{"compound": "Ag(111) surface", "space_group": "No. 225", "system": "4.7 Å thick layer", "method": "PBE+D3", "remark": "doubtful: it includes the strain energy of another functional's geometry", "surface energy [J/m2]": 1.31, "experiment": "Ag (Fm-3m): mean surface energy 1.14 J/m²"}
{"compound": "KO4Br(001) surface", "space_group": "No. 88", "system": "13.0 Å thick layer", "method": "PBEsol", "surface energy [J/m2]": 0.11}
{"compound": "Fe2SbAsS2(010) surface", "space_group": "No. 2", "system": "10.8 Å thick layer", "method": "PET-OMat-S (machine-learned potential)", "surface energy [J/m2]": 0.93}
{"compound": "GeSiO4", "space_group": "C2221", "system": "(110) surface, 15.2 Å film", "method": "SevenNet-l3i5 (machine-learned potential)", "surface energy [J/m2]": 0.89}